Task: estimate the rev-vdW-DF2//r²SCAN+rVV10 result for the reaction O-Hf(C5H5)(NMe2)2* + H2O → O-Hf(C5H5)(NMe2)(OH)* + HNMe2 (co-reactant's ligand exchange; following O-H* + HfCp(NMe2)3 → O-Hf(C5H5)(NMe2)2* + HNMe2; the grafted Hf is bonded to one O of the surface) on amorphous Ta2O5 with an areal OH density of 4.7 groups/nm² (in-plane supercell area 1.27 nm²) (remark: not checked against measurements; one patch of a glass that a learned potential made; other bonds change too).
Answer: E_rxn (separated products vs. separated reactants) 0.20 eV, reaction energy excluding product desorption (separated reactants to adsorbed products) -1.02 eV and desorption energy of the gas-phase product 1.22 eV

Q: What does PBE0-D3(BJ) on r²SCAN+rVV10 geometries give for one He atom in Ga2O3 in the amorphous state (at one supercell's bottleneck, ringed by 5 Ga and 5 O atoms and centred 1.43 Å from the nearest atom of the empty host, with a closest He–O contact of 2.12 Å) (remark: not checked against measurements; a learned potential made the glass; bonds of the glass change)?
A: The overall permeation barrier along the optimal minimum-energy path (MEP) through the glass, referenced to the isolated gas species is 1.48 eV and the percolation barrier for diffusion through the glass, measured from the deepest site is 1.47 eV.

Task: estimate the ωB97M-V/SMD//B3LYP-D4 with 12 explicit outer waters result for the aqueous half-reaction [VF(H2O)5]²⁺ + e⁻ ⇌ [VF(H2O)5]⁺ (remark: the method's mean absolute error on like measurements is 0.19 V).
Answer: standard reduction potential E° versus the standard hydrogen electrode -0.27 V

Q: What does transition-state theory on r²SCAN+rVV10 give for the reaction SiMe3(NMe2) → C5H14NSi* + H* (by C-H scission, with the H going to the surface's N; SiMe3(NMe2) = (dimethylamino)trimethylsilane) on TiN (100), bare (1.16 nm² surface unit cell, gas-phase pressure of 10 Pa) (remark: this method missed its lab check on sticking probabilities; the product can fall back, so it assumes a further step that takes 1 s; with estimated vibrations)?
A: The log10 of the site-normalized net reaction rate in s⁻¹ at 150 °C, with competing channels neglected is -12.9, the log10 of the site-normalized net reaction rate in s⁻¹ at 250 °C, with competing channels neglected is -13.5, the log10 of the site-normalized net reaction rate in s⁻¹ at 350 °C, with competing channels neglected is -14.0 and the log10 of the site-normalized net reaction rate in s⁻¹ at 450 °C, with competing channels neglected is -14.2.

Q: What does PBEsol give for the band of the antisymmetric C-H stretch of CH3 bonded to N (the lower in wavenumber of 2 such; 9 modes per cell) at the reacting site after the step O-H* + Hf(NMe2)4 → O-Hf(NMe2)3* + HNMe2 on Ge(100)-(2×1), with one OH and one H on each dimer, and every OH on the same side of the row (1.3 nm² cell) (remark: the product may have lower forms)?
A: The mean bond length ⟨r⟩ of the stretching bonds is 1.111 angstrom.

Task: estimate the rev-vdW-DF2 result for SiI3CH3 on Si-terminated TaSi2(10-12).
Answer: shortest I–Ta bond length between adsorbate and surface 3.09 angstrom, d_C–H of the adsorbed species 1.10 angstrom, d_C–Si of the adsorbed species 1.87 angstrom and max. Si-I bond length (adsorbate) 2.54 angstrom

Task: estimate the HSE06 result for the Cu-Si pair (Cu_i–Si_Hf) in monoclinic HfO2 in P21/c (most stable geometry for each charge state) (remark: the supercell may bias an open shell's anisotropy; not checked against measurements).
Answer: ΔE^f (q = +2, E_F = E_v, hydrostatic, ΔV/V_0 = -1.5%) -9 meV, ΔE^f (q = +2, E_F = E_v, hydrostatic, ΔV/V_0 = +1.5%) -21 meV, formation enthalpy change of the defect in charge state +2 with -2% equibiaxial strain in the (001) plane, Fermi energy at the valence-band edge -438 meV, formation enthalpy change of the defect in charge state +2 with +2% equibiaxial strain in the (001) plane, Fermi energy at the valence-band edge 225 meV, ΔE^f (q = +2, E_F = E_v, σ ∥ [100], ε = -1%) -90 meV and ΔE^f (q = +2, E_F = E_v, σ ∥ [100], ε = +1%) 84 meV

Task: estimate the r²SCAN+rVV10 result for the reaction 1/2 S2(g) → S(surface) on initially bare Mo(100), after adsorbing 7.6 S per nm² (0.79 nm² cell) (remark: this method missed its lab check; r2SCAN+rVV10's magnetism here may be an artefact).
Answer: coverage-averaged reaction energy, 0 → this coverage -3.92 eV and mean ΔE_rxn from 5.1 nm⁻² up to this coverage -2.64 eV

Q: What does r²SCAN+rVV10 give for single Ti atom on freestanding GaS monolayer with one S vacancy in the top S layer (remark: not checked against measurements; a trap on the path costs more to leave; from below, a trap on the path costs more to leave; leaving the opening costs more)?
A: The ΔE‡ for downward passage through the sheet, relative to the landing site on the upper face is 1.49 eV and the crossing barrier from the lower face to the upper face, with the landed adatom as initial state is 0.38 eV.

Q: What does r²SCAN+rVV10//rev-vdW-DF2 give for the decomposition of chemisorbed or physisorbed AlClI to surface-bound AlCl and I on Al/Rh-terminated RhAl(110) (remark: the same calculation in rev-vdW-DF2 missed its lab check; a pose with a barely broken bond is lower; DFT didn't follow the whole path)?
A: The forward activation barrier from the adsorbed reactant is 0.00 eV.

Task: estimate the PBE0-D3(BJ)//ωB97X-D3(BJ) result for the gas-phase dissociative ionization e⁻ + BMe2Et → BMeEt + CH3⁺ + 2 e⁻ (remark: not checked against measurements).
Answer: reaction threshold energy from thermochemistry at 0 K 14.27 eV

Q: What does RPBE//rev-vdW-DF2 give for the reaction Co(CO)4* → Co(CO)3* + CO* on Si-terminated CoSi2(111) precovered with 16.1 Si per nm² (1.12 nm² cell) (remark: this method puts whole depositions too far uphill)?
A: The reaction energy relative to isolated adsorbed species, without coadsorbate interactions is 0.72 eV.